NbW2SiGe5 [Cm]
functional: PET-MAD-S 1.6 (machine-learned potential)
ΔHf: -0.1 eV per atom

magnesium metavanadate [C2/m, #12]
functional: DFT-PBE
static dielectric constant ε0: 12

As3In4Sb [Fmm2, #42]
functional: DFT-PBEsol
average volume per atom: 30 Å³/atom

HfSe4V, nanosheet, uniaxial strain of -0.5% parallel to the shortest primitive vector
functional: PET-OMat-S (machine-learned potential)
strain-induced change in total energy: 0.168 meV/atom
uniaxial stress as force per unit width (positive for tension): -0.291 N/m

InTe, sheet, +2% biaxial strain in its plane
functional: HSE03
ionization energy: 5.6 eV

Se3TeW2 [P-3m1, #164]
functional: PET-MAD-S 1.6+D3(BJ) (machine-learned potential)
average volume per atom: 22 Å³/atom

Au7Cu [C2/m, #12], +1% (100) biaxial strain
functional: DFT (LDA)
calculated band gap: 0.0 eV

Ga2P2Sr [P63/mmc, #194]
functional: vdW-DF-C09
remark: doubtful: the gap is so narrow that the bands may be crossed or inverted
calculated lowest direct band-gap energy E_dir: 0.351 eV

Ge3Se4Sn [C2/m, #12], -1% (001) biaxial strain
functional: DFT-PBEsol
calculated band gap: 0.0 eV

Au6Cs4S5 [P31m, #157], -0.5% [11-20] uniaxial strain
functional: DFT-PBEsol
strain-induced change in total energy: 0.027 meV/atom
uniaxial stress (tension positive): -0.047 GPa

antifluorite beryllium carbide
functional: MACE-MPA-0 (machine-learned potential)
remark: without LO-TO splitting
top zone-centre optical mode: 599 1/cm

cubic perovskite YAlO3 [Pm-3m]
functional: DFT-PBEsol
hole effective mass mh* harmonically averaged over directions: 0.728 m₀